Calculated properties

formula  system  theory  remark  average ICOHP of the intact O–Hf back bonds before surface modification (lifted surface O bonded to 2 added H) [eV]  average ICOHP of the intact O–Hf back bonds after modification for a lifted surface O atom bonded to 2 added H [eV]
initially bare a-HfO₂ with 7.5 HF adsorbed per nm²  cell area 1.20 nm²  r2SCAN+rVV10  a rebuilt layer, which a real surface needn't reach; from a provisional projection; one patch of a glass that a learned potential made  -6.13  -3.22